Relaxed structures from a DFT study of the etch step (*O)2Si(OH)2 + HF(g) + NH3(g) → (*O)SiF(OH)2 + *OH + NH3(g) (HF breaking the Si-O back bond, with NH3 as the proton's relay) on α-quartz SiO2(0001) with 9.7 geminal silanols per nm²

They can include metastable forms and reference structures, such as a clean host or a free molecule. Learned potentials proposed many of the starting structures, and made any amorphous part.

A slab (FH32NO84Si35), relaxed in r2SCAN+rVV10 with the first 56 atoms held:
153
Lattice="12.8783 0 0 -6.4392 11.153 0 0 0 27.5" pbc="T T F"
O 4.898 0.035 6
H 0.004 0.703 6.009
O 0.299 1.628 6
H 8.283 2.296 6.009
O 8.578 3.221 6
H 3.683 3.89 6.009
O 3.978 4.815 6
H -0.916 5.483 6.009
O -0.621 6.408 6
H 7.363 7.076 6.009
O 7.658 8.001 6
H 2.764 8.669 6.009
O 3.058 9.595 6
H -1.836 10.263 6.009
H 6.634 0.006 6.192
H 2.035 1.599 6.192
H 10.314 3.192 6.192
H 5.714 4.786 6.192
H 1.115 6.379 6.192
H -3.484 7.972 6.192
H 4.794 9.565 6.192
O 7.541 0.274 6.441
O 2.942 1.867 6.441
O -1.658 3.46 6.441
O 6.621 5.053 6.441
O 2.022 6.647 6.441
O -2.578 8.24 6.441
O 5.701 9.833 6.441
Si 4.106 0.968 7.098
Si -0.493 2.562 7.098
Si 7.786 4.155 7.098
Si 3.187 5.748 7.098
Si -1.413 7.341 7.098
Si 6.866 8.935 7.098
Si 2.267 10.528 7.098
O 9.677 0.513 7.697
O 5.077 2.107 7.697
O 0.478 3.7 7.697
O 8.757 5.293 7.697
O 4.157 6.887 7.697
O -0.442 8.48 7.697
O -5.042 10.073 7.697
O -0.869 1.538 8.291
O 7.41 3.131 8.291
O 2.81 4.724 8.291
O -1.789 6.317 8.291
O 6.49 7.911 8.291
O 1.891 9.504 8.291
O -2.709 11.097 8.291
Si 10.744 0.739 8.89
Si 6.144 2.333 8.89
Si 1.545 3.926 8.89
Si -3.054 5.519 8.89
Si 5.225 7.113 8.89
Si 0.625 8.706 8.89
Si -3.974 10.299 8.89
O 6.641 0.912 9.459
O 2.021 2.507 9.489
O 10.321 4.103 9.474
O 5.686 5.694 9.505
O 1.109 7.3 9.513
O -3.508 8.877 9.481
O 4.769 10.47 9.48
O 10.051 1.569 10.084
O 5.466 3.159 10.099
O 0.868 4.762 10.09
O 9.137 6.356 10.095
O 4.548 7.953 10.098
O -0.074 9.548 10.081
O -4.649 11.136 10.098
Si 1.729 1.478 10.702
Si 10.008 3.066 10.672
Si 5.408 4.651 10.711
Si 0.832 6.247 10.71
Si -3.779 7.853 10.701
Si 4.502 9.447 10.701
Si -0.104 11.047 10.672
O 4.886 0.168 11.323
O 0.264 1.691 11.346
O 8.532 3.301 11.273
O 3.946 4.833 11.372
O -0.638 6.44 11.355
O 7.665 8.09 11.404
O 3.052 9.655 11.39
O 7.455 0.112 11.815
O -1.773 3.271 11.837
O -2.622 8.09 11.807
O 5.65 9.709 11.808
O 2.846 1.712 11.851
O 6.533 4.874 11.854
O 1.957 6.454 11.855
Si 7.858 4.175 12.449
Si 4.175 1.052 12.476
Si -0.463 2.589 12.481
Si 3.244 5.734 12.519
Si -1.337 7.379 12.465
Si 6.93 9.027 12.506
Si 2.323 10.603 12.48
O 9.781 0.584 12.983
O 5.19 2.166 13.049
O 0.559 3.726 12.984
O 8.924 5.263 12.978
O 4.329 6.8 13.046
O -0.243 8.455 12.964
O -4.895 10.125 13.051
O 3.793 0.121 13.739
O 7.48 3.244 13.712
O -0.877 1.715 13.773
O 2.771 4.863 13.799
O -1.802 6.556 13.774
O 6.446 8.186 13.788
O 1.861 9.787 13.803
Si 10.724 0.863 14.281
Si 6.168 2.503 14.301
Si 1.45 4.064 14.29
Si -3.049 5.647 14.264
Si 5.252 7.232 14.311
Si 0.649 8.825 14.264
Si -3.886 10.386 14.286
O -3.13 9.096 14.922
H 6.416 0.287 14.973
O -2.306 4.427 15.019
O 6.085 6.052 15.033
O 1.401 7.604 15.002
O 4.884 10.724 14.997
O 6.703 1.206 15.119
O 1.857 2.702 15.052
H -3.553 8.224 15.097
H -1.304 9.424 15.107
H 10.195 3.533 15.17
O 0.585 5.087 15.238
H 5.747 5.138 15.21
H 7.938 6.395 15.232
O 8.902 6.569 15.249
H 0.996 6.718 15.154
H 4.486 9.85 15.155
H 8.91 1.652 15.328
O 9.859 1.84 15.286
O 5.48 3.551 15.322
H -0.365 4.88 15.296
H 3.331 7.868 15.275
O 4.281 8.081 15.318
O -0.365 9.67 15.254
H 1.518 0.893 15.357
O -4.604 11.139 15.531
H 2.552 2.74 15.768
H 4.771 3.224 15.953
F 3.695 2.634 16.806
H -3.176 10.995 16.841
H -1.504 11.037 16.78
H 3.998 1.352 17.098
N 4.112 0.249 17.258
H 4.167 0.018 18.243

A slab (FH32NO84Si35), relaxed in r2SCAN+rVV10 with the first 56 atoms held:
153
Lattice="12.8783 0 0 -6.4392 11.153 0 0 0 27.5" pbc="T T F"
O 4.898 0.035 6
H 0.004 0.703 6.009
O 0.299 1.628 6
H 8.283 2.296 6.009
O 8.578 3.221 6
H 3.683 3.89 6.009
O 3.978 4.815 6
H -0.916 5.483 6.009
O -0.621 6.408 6
H 7.363 7.076 6.009
O 7.658 8.001 6
H 2.764 8.669 6.009
O 3.058 9.595 6
H -1.836 10.263 6.009
H 6.634 0.006 6.192
H 2.035 1.599 6.192
H 10.314 3.192 6.192
H 5.714 4.786 6.192
H 1.115 6.379 6.192
H -3.484 7.972 6.192
H 4.794 9.565 6.192
O 7.541 0.274 6.441
O 2.942 1.867 6.441
O -1.658 3.46 6.441
O 6.621 5.053 6.441
O 2.022 6.647 6.441
O -2.578 8.24 6.441
O 5.701 9.833 6.441
Si 4.106 0.968 7.098
Si -0.493 2.562 7.098
Si 7.786 4.155 7.098
Si 3.187 5.748 7.098
Si -1.413 7.341 7.098
Si 6.866 8.935 7.098
Si 2.267 10.528 7.098
O 9.677 0.513 7.697
O 5.077 2.107 7.697
O 0.478 3.7 7.697
O 8.757 5.293 7.697
O 4.157 6.887 7.697
O -0.442 8.48 7.697
O -5.042 10.073 7.697
O -0.869 1.538 8.291
O 7.41 3.131 8.291
O 2.81 4.724 8.291
O -1.789 6.317 8.291
O 6.49 7.911 8.291
O 1.891 9.504 8.291
O -2.709 11.097 8.291
Si 10.744 0.739 8.89
Si 6.144 2.333 8.89
Si 1.545 3.926 8.89
Si -3.054 5.519 8.89
Si 5.225 7.113 8.89
Si 0.625 8.706 8.89
Si -3.974 10.299 8.89
O 10.324 4.093 9.444
O 6.598 0.913 9.498
O 2.053 2.534 9.524
O 5.7 5.697 9.49
O 1.1 7.285 9.478
O -3.521 8.875 9.495
O 4.815 10.486 9.496
O 10.042 1.574 10.081
O 5.47 3.174 10.102
O 0.802 4.76 10.059
O 9.159 6.344 10.106
O 4.513 7.942 10.07
O -0.052 9.548 10.1
O -4.626 11.149 10.1
Si 1.778 1.482 10.723
Si 10.017 3.078 10.659
Si 5.415 4.67 10.703
Si 0.747 6.249 10.666
Si -3.797 7.84 10.708
Si 4.479 9.431 10.675
Si -0.096 11.039 10.72
O 8.562 3.355 11.294
O -0.701 6.534 11.31
O 7.6 8.001 11.337
O 3.004 9.681 11.266
O 4.913 0.105 11.44
O 0.308 1.687 11.362
O 3.951 4.889 11.36
O 7.488 0.141 11.835
O -1.732 3.294 11.791
O 6.536 4.915 11.844
O 1.844 6.419 11.836
O 2.901 1.696 11.877
O -2.693 8.107 11.861
O 5.563 9.576 11.865
Si -0.427 2.631 12.449
Si 2.355 10.574 12.445
Si 7.878 4.253 12.453
Si 3.181 5.796 12.453
Si -1.371 7.424 12.491
Si 6.864 8.86 12.49
Si 4.166 0.973 12.585
O 0.623 3.757 12.93
O 4.131 7.003 12.933
O 9.892 0.484 12.963
O 8.921 5.343 13.009
O -0.32 8.52 13.042
O -4.994 9.985 13.008
O 5.2 2.033 13.237
O 7.477 3.322 13.704
O 1.955 9.656 13.702
O 3.632 0.056 13.808
O -0.847 1.793 13.765
O 2.815 4.92 13.785
O -1.763 6.523 13.763
O 6.436 7.933 13.759
Si 5.058 7.249 14.237
Si 10.8 0.863 14.251
Si 6.355 2.359 14.331
Si 1.504 4.071 14.251
Si -2.996 5.617 14.305
Si 0.681 8.839 14.283
Si -4.109 10.377 14.294
O 7.174 1.094 14.894
O -2.224 4.309 14.874
H 4.548 5.247 14.872
H 1.612 1.887 14.963
O 2.07 2.759 15.004
O 5.334 5.809 14.96
O 1.38 7.559 14.98
O 5.136 10.779 14.958
H 6.822 0.177 15.092
H 10.228 3.466 15.121
H 0.954 6.691 15.139
O -3.663 9.058 15.111
H 4.715 9.911 15.149
O 1.43 0.238 15.226
H 8.916 1.503 15.248
H -0.348 4.801 15.241
O 0.607 5.009 15.244
O 4.278 8.275 15.244
O 9.873 1.716 15.285
H 3.32 8.105 15.307
O -0.005 9.853 15.334
H -5.959 11.15 15.264
H -3.975 7.295 15.37
O 9.053 6.337 15.479
O 5.668 3.135 15.605
H 5.901 4.072 15.684
H -3.03 9.318 15.843
H -0.848 9.823 15.89
H 3.104 1.73 16.369
H 4.674 2.04 16.706
F -2.035 10.123 16.705
H 4.112 0.375 16.832
N 3.881 1.434 16.967
H 3.629 1.597 17.936
